Calculated properties

the product complex (PC) for the ligand exchange MoO(CH<sub>3</sub>)Cl<sub>3</sub>(g) + Al(CH<sub>3</sub>)<sub>3</sub>(g) → MoO(CH<sub>3</sub>)<sub>2</sub>Cl<sub>2</sub>(g) + Al(CH<sub>3</sub>)<sub>2</sub>Cl(g) (spin multiplicity 1) was studied in PW6B95-D3(BJ)//ωB97X-D3(BJ) (remark: not checked against measurements), where its ΔH(298 K) relative to separated reactants equals -126.6 kJ/mol.

Within PW6B95-D3(BJ)//ωB97X-D3(BJ), the product complex of the gas-phase ligand exchange Zr(N(CH3)2)4 + AlH3 → ZrH(N(CH3)2)3 + AlH2(N(CH3)2) (spin multiplicity 1) (remark: not checked against measurements) is found to have a ΔH(298 K) relative to separated reactants of -176.4 kJ/mol.

Within r2SCAN-D4//ωB97X-D3(BJ), the product complex of the gas-phase protolysis HfH3(CH3O) + H2 → HfH4 + CH3OH (singlet) (remark: not checked against measurements) is found to have a ΔH(298 K) relative to separated reactants of 145.5 kJ/mol.

Within r2SCAN-D4//ωB97X-D3(BJ), the reactant complex of the gas-phase protolysis RhF6 + HN(CH3)2 → Rh(N(CH3)2)F5 + HF (quartet) (remark: not checked against measurements) is found to have a ΔH(298 K) relative to separated reactants of -198.7 kJ/mol.

the initial complex formed between GaF<sub>2</sub>I and HI in the gas phase before protolytic cleavage to GaFI<sub>2</sub> and HF (spin multiplicity 1) was studied in r2SCAN-D4//ωB97X-D3(BJ) (remark: not checked against measurements), where its ΔH(298 K) relative to separated reactants equals -36.7 kJ/mol.

Within ωB97M-V//ωB97X-D3(BJ), the pre-reactive complex of the abstraction Nb(CH<sub>3</sub>)<sub>3</sub>Cl<sub>2</sub> + O → Nb(CH<sub>2</sub>)(CH<sub>3</sub>)<sub>2</sub>Cl<sub>2</sub> + OH in the gas phase (S = 1) (remark: not checked against measurements) is found to have a ΔH(298 K) relative to separated reactants of -294.8 kJ/mol.

the product complex of the gas-phase ligand exchange Nb(N(CH3)2)5 + BH3 → NbH(N(CH3)2)4 + BH2N(CH3)2 (spin multiplicity 1) was studied in PW6B95-D3(BJ)//ωB97X-D3(BJ) (remark: not checked against measurements), where its ΔH(298 K) relative to separated reactants equals -170.4 kJ/mol.

the reactant complex of the gas-phase oxidative addition Ru(dmbd)(CO)2 + H2S → RuH(dmbd)(SH)(CO)2 (singlet; dmbd: 2,3-dimethylbutadiene) was studied in ωB97M-V//ωB97X-D3(BJ) (remark: not checked against measurements), where its ΔH(298 K) relative to separated reactants equals -91.3 kJ/mol.

Within ωB97M-V//ωB97X-D3(BJ), the product complex of the gas-phase abstraction Ru(C2H5)Cp(CO)2 + O → Ru(C2H4)Cp(CO)2 + OH (S = 1) (remark: not checked against measurements) is found to have a ΔH(298 K) relative to separated reactants of -144.7 kJ/mol.

Within PBE0-D3(BJ)//ωB97X-D3(BJ), the exit-channel complex of the gas-phase ligand exchange WCl<sub>6</sub> + Al(N(CH<sub>3</sub>)<sub>2</sub>)3 → W(N(CH<sub>3</sub>)<sub>2</sub>)Cl<sub>5</sub> + Al(N(CH<sub>3</sub>)<sub>2</sub>)2Cl (spin multiplicity 1) (remark: not checked against measurements) is found to have a ΔH(298 K) relative to separated reactants of -168.7 kJ/mol.

Within r2SCAN-D4//ωB97X-D3(BJ), the product complex of the gas-phase protolysis Sc(acac)3 + HCl → Sc(acac)2Cl + Hacac (singlet; Hacac: acetylacetone (enol), acac: acetylacetonate) (remark: not checked against measurements) is found to have a ΔH(298 K) relative to separated reactants of -39.0 kJ/mol.

Within r2SCAN-D4//ωB97X-D3(BJ), the reactant complex of the gas-phase ligand exchange MoCp2Cl2 + BH3 → MoHCp2Cl + BH2Cl (spin multiplicity 1) (remark: not checked against measurements) is found to have a ΔH(298 K) relative to separated reactants of -83.9 kJ/mol.

the product complex of the gas-phase reaction Ti(N(CH3)2)4 + Si(NH2)4 → Ti(N(CH3)2)3(NH2) + Si(NH2)3(N(CH3)2) (singlet; second reactant: a molecular model of an amino group; surface modeled: silicon nitride) was studied in PW6B95-D3(BJ)//ωB97X-D3(BJ) (remark: not checked against measurements), where its ΔH(298 K) relative to separated reactants equals -15.7 kJ/mol.

the product-complex minimum on the gas-phase potential energy surface for the protolysis Rh(CH<sub>3</sub>O)<sub>2</sub>F<sub>4</sub> + CH<sub>3</sub>OH → Rh(CH<sub>3</sub>O)<sub>3</sub>F<sub>3</sub> + HF (multiplicity = 4) was studied in ωB97M-V//ωB97X-D3(BJ) (remark: not checked against measurements), where its ΔH(298 K) relative to separated reactants equals -97.1 kJ/mol.

the initial complex formed between Mo(NH<sub>2</sub>)Cl<sub>3</sub> and NH<sub>3</sub> in the gas phase before protolytic cleavage to Mo(NH<sub>2</sub>)<sub>2</sub>Cl<sub>2</sub> and HCl (S = 1) was studied in PW6B95-D3(BJ)//ωB97X-D3(BJ) (remark: not checked against measurements), where its ΔH(298 K) relative to separated reactants equals -112.3 kJ/mol.

the pre-reactive complex of the abstraction Zn(CH<sub>3</sub>)<sub>2</sub> + O → Zn(CH<sub>2</sub>)(CH<sub>3</sub>) + OH in the gas phase (S = 1) was studied in r2SCAN-D4//ωB97X-D3(BJ) (remark: not checked against measurements; a structure keeps a stray imaginary mode), where its ΔH(298 K) relative to separated reactants equals -105.2 kJ/mol.